Computed values

amorphous SiO2 with 4.1 OH per nm², reaction O-H* + Ru(EtCp)2 → O-Ru(EtCp)* + EtCpH (Ru(EtCp)2 = bis(ethylcyclopentadienyl)ruthenium) at a full inhibitor layer of (3-aminopropyl)triethoxysilane (bound by APTES + H* → SiC7H18NO2* + C2H6O; 1.4 per nm²), less one molecule per cell,, 1.45 nm² cell, gas at 10 Pa by transition-state theory on r2SCAN+rVV10 (remark: not checked against measurements; one patch of a glass that a learned potential made; the slab has a lower form; with estimated vibrations) → common logarithm of the net per-site reaction rate in s⁻¹ at 150 °C, competition from other reactions ignored -18.9, common logarithm of the net per-site reaction rate in s⁻¹ at 250 °C, competition from other reactions ignored -15.8, common logarithm of the net per-site reaction rate in s⁻¹ at 350 °C, competition from other reactions ignored -13.8
clean Ru(0001) surface, reaction Co(CO)3(NO) → Co(CO)3* + NO*, in-plane cell area 1.01 nm², pressure of the gas 10 Pa by transition-state theory on r2SCAN+rVV10 (remark: this method missed its lab check on sticking probabilities; the product can fall back, so it assumes a further step that takes 1 s; the saddle may be that of another motion) → common logarithm of the net per-site reaction rate in s⁻¹ at 150 °C, competition from other reactions ignored 1.6, common logarithm of the net per-site reaction rate in s⁻¹ at 250 °C, competition from other reactions ignored 1.3, common logarithm of the net per-site reaction rate in s⁻¹ at 350 °C, competition from other reactions ignored 1.1, common logarithm of the net per-site reaction rate in s⁻¹ at 450 °C, competition from other reactions ignored 0.9
clean Cu(110) surface, reaction MoO2Cl2 → MoO2Cl* + Cl* at a full inhibitor layer of aniline (bound by aniline → C6H6N* + ½ H2; 3.7 per nm²), in-plane cell area 1.08 nm², pressure of the gas 10 Pa by transition-state theory on r2SCAN+rVV10 (remark: not checked against measurements; an inhibitor lifts off the surface, over an unknown barrier; from a constrained structure, not a true saddle; includes a rearrangement of the surface; the inhibitors move aside, over an unknown barrier; the top may be a constrained point on the way into the layer; with estimated vibrations) → common logarithm of the net per-site reaction rate in s⁻¹ at 250 °C, competition from other reactions ignored -6.4, common logarithm of the net per-site reaction rate in s⁻¹ at 400 °C, competition from other reactions ignored -5.1, common logarithm of the net per-site reaction rate in s⁻¹ at 550 °C, competition from other reactions ignored -4.2
clean W(110) surface, reaction [C8H17S]* + HfCp(NMe2)3 → NMe2* + [C8H17S]Hf(C5H5)(NMe2)2 (HfCp(NMe2)3 = (cyclopentadienyl)tris(dimethylamido)hafnium) at a full inhibitor layer of 1-octanethiol (bound by OctSH → C8H17S* + ½ H2; 6.1 per nm²), less one molecule per cell,, in-plane cell area 1.48 nm², pressure of the gas 10 Pa by transition-state theory on r2SCAN+rVV10 (remark: not checked against measurements; an inhibitor lifts off the surface, over an unknown barrier; from a constrained structure, not a true saddle; the final products' energy is unknown; with estimated vibrations) → common logarithm of the net per-site reaction rate in s⁻¹ at 150 °C, competition from other reactions ignored -77.0, common logarithm of the net per-site reaction rate in s⁻¹ at 250 °C, competition from other reactions ignored -63.7, common logarithm of the net per-site reaction rate in s⁻¹ at 350 °C, competition from other reactions ignored -54.6
bare (100) face of TiN, reaction MoCl5 → MoCl4* + Cl* at a full inhibitor layer of CF3C2H4SH (bound by CF3C2H4SH → C3H4SF3* + ½ H2; 5.6 per nm²), in-plane cell area 1.78 nm², pressure of the gas 10 Pa by transition-state theory on optB88-vdW//r2SCAN+rVV10 (remark: not checked against measurements; from a constrained structure, not a true saddle; the final products' energy is unknown; the top may be a constrained point on the way into the layer; with estimated vibrations) → common logarithm of the net per-site reaction rate in s⁻¹ at 250 °C, competition from other reactions ignored -47.7, common logarithm of the net per-site reaction rate in s⁻¹ at 400 °C, competition from other reactions ignored -37.5, common logarithm of the net per-site reaction rate in s⁻¹ at 550 °C, competition from other reactions ignored -31.0
amorphous HfO2 with 6.7 OH per nm², reaction HfCl4 → HfCl3* + Cl* at a full inhibitor layer of butyltrihydroxysilane (bound by Si(nBu)(OH)3 + OH* → SiC4H11O3* + H2O; 4.2 per nm²), less one molecule per cell,, 1.19 nm² cell, gas at 10 Pa by transition-state theory on rev-vdW-DF2//r2SCAN+rVV10 (remark: not checked against measurements; from a constrained structure, not a true saddle; one patch of a glass that a learned potential made; other bonds change too; the inhibitors move aside, over an unknown barrier; the product can fall back, so it assumes a further step that takes 1 s; the reference layer relaxed to a lower form; the top may be a constrained point on the way into the layer; with estimated vibrations) → common logarithm of the net per-site reaction rate in s⁻¹ at 150 °C, competition from other reactions ignored -2.5, common logarithm of the net per-site reaction rate in s⁻¹ at 250 °C, competition from other reactions ignored -2.3, common logarithm of the net per-site reaction rate in s⁻¹ at 350 °C, competition from other reactions ignored -3.8